monoclinic HfO2 [P2_1/c, monoclinic], (Lu_Hf–W_Hf) defect complex, charge -1, spin 1, about C1 symmetry, nucleus: Hf with 7 O at 2.00 to 2.28 Å, 3.39 Å from the atom with the most spin; r2SCAN on HSE06 geometries; net spin on the atom (in its Voronoi cell): 0.014 electrons
4H-SiC [P6_3mc, hexagonal], (B_Si–Mg_Si) defect complex, 4H polytype, charge 0, spin 3/2, on the quasi-cubic site of Si and the quasi-cubic site of Si, about C1 symmetry, nucleus: C with 3 Si at 1.85 to 1.87 Å and 1 Mg at 2.12 Å, 3.52 Å from the atom with the most spin, mean of 2 alike; r2SCAN on HSE06 geometries (remark: the ground state is unsure); net spin on the atom (in its Voronoi cell): 0.407 electrons